Within BLYP, intermetallic FeIr₃ (P4/mmm) is found to have a density of states within about 0.4 eV of the Fermi level of 1.127 states/eV per atom and a largest spin moment on one atom of 2.816 μB.
rock-salt hafnium carbide (Fm-3m) was studied in DFT (r2SCAN), where its formation energy equals -1.18 eV/atom. In the lab, it shows a formation enthalpy of -52.3 kcal/mol (298 K).
intermetallic LiLuNiSn (F-43m) was studied in DFT (r2SCAN) (remark: without LO-TO splitting), where its highest zone-center phonon frequency equals 383 cm-1.
Sn₆S₂SeTe₃ (C2/m) was studied in PET-MAD-S 1.6 (machine-learned potential) (remark: without LO-TO splitting), where its highest zone-center phonon frequency equals 139 cm-1.
ordered MgS₀.₂₅Te₀.₇₅ (R3m) was studied in DFT (PBEsol), where its volume equals 30.4 Å³/atom.
Within DFT (r2SCAN), MoAs2 (C2/m) (+6.75% shear strain between [001] and [010]) is found to have a density of states within about 0.2 eV of the Fermi level of 0.307 states/eV per atom, an energy relative to the unstrained cell of 17.99 meV/atom and a shear stress of 4.936 GPa.
InGaP2 (R3m) was studied in hybrid DFT (HSE06), where its volume equals 23.0 Å³/atom.
Al₂GaPAs₂ (P3m1) ((0001) biaxial strain, ε = +2.4%) was studied in ωB97X, where its calculated band gap equals 6.23 eV.